First-principles data

| formula | space group | system | theory | remark | result |
|---|---|---|---|---|---|
| Bi₂ZnCuY₂O₂ | P4̄m2, tetragonal | - | LDA | - | density of electronic states g(E) within roughly 0.2 eV on either side of the Fermi level 0.144 states/eV per atom |
| W₅AlTa₄ | P4/mmm, tetragonal | - | r²SCAN+SOC | - | density of electronic states g(E) within roughly 0.2 eV on either side of the Fermi level 0.659 states/eV per atom |
| GaIn₂La₃ | P3̄m1, trigonal | -1.5% strain applied along the [112̄0] axis | HSE06 | - | density of electronic states g(E) within roughly 0.2 eV on either side of the Fermi level 0.338 states/eV per atom; E(ε) − E(0) 1.457 meV atom⁻¹; uniaxial stress (tension positive) -1.081 GPa |
| hafnium nitride (HfN) | P6₃/mmc, hexagonal | - | SCAN | - | density of electronic states g(E) within roughly 0.2 eV on either side of the Fermi level 0.249 states/eV per atom; mean Fermi velocity ⟨vF⟩ 5.419 10⁵ m/s |
| Ga₄Ti₂Y | I4/mmm, tetragonal | - | LDA | doubtful: the average over energy may be far from the value at the Fermi level itself, and can even change the other way | density of electronic states g(E) within roughly 0.2 eV on either side of the Fermi level 0.810 states/eV per atom |
| InCu₄Sr | F4̄3m, cubic | constrained to the CaCu₄In lattice | rev-vdW-DF2 | - | density of electronic states g(E) within roughly 0.2 eV on either side of the Fermi level 0.443 states/eV per atom |
| GaCoLaCa | F4̄3m, cubic | - | WC | not the ground state | density of electronic states g(E) within roughly 0.2 eV on either side of the Fermi level 0.936 states/eV per atom; mean Fermi velocity ⟨vF⟩ 3.247 10⁵ m/s; spin polarisation in the vicinity of the Fermi level -10.80 %; max. atomic spin moment ms 1.337 μB |
| MgAlIn2 | I-4m2 | - | HSE06 | - | density of electronic states g(E) within roughly 0.2 eV on either side of the Fermi level 0.355 states/eV per atom; mean Fermi velocity ⟨vF⟩ 13.67 10⁵ m/s |
| Al₆NbTi | Cmmm, orthorhombic | - | PBEsol | - | density of electronic states g(E) within roughly 0.2 eV on either side of the Fermi level 0.318 states/eV per atom; Voigt–Reuss–Hill shear modulus 102.5 GPa; E_Hill 240.6 GPa; VRH Poisson's ratio 0.173; polycrystalline longitudinal sound velocity 8.032 km/s; polycrystalline transverse sound velocity 5.051 km/s |
| Al₄Ni₂TaTi | Pmm2, orthorhombic | -3% strain applied along the [001] axis | optPBE-vdW | - | density of electronic states g(E) within roughly 0.2 eV on either side of the Fermi level 0.833 states/eV per atom; E(ε) − E(0) 7.565 meV atom⁻¹; uniaxial stress (tension positive) -4.889 GPa |
| Sn2Pb3Si3 | Cmm2 | +0.5% biaxial strain in the (001) plane | r²SCAN+rVV10 | - | density of electronic states g(E) within roughly 0.2 eV on either side of the Fermi level 0.121 states/eV per atom |
| FeSc | Pm3̄m, cubic | - | r²SCAN+rVV10 | - | density of electronic states g(E) within roughly 0.2 eV on either side of the Fermi level 1.482 states/eV per atom; mean Fermi velocity ⟨vF⟩ 3.021 10⁵ m/s; spin polarisation in the vicinity of the Fermi level -65.47 %; max. atomic spin moment ms 2.624 μB |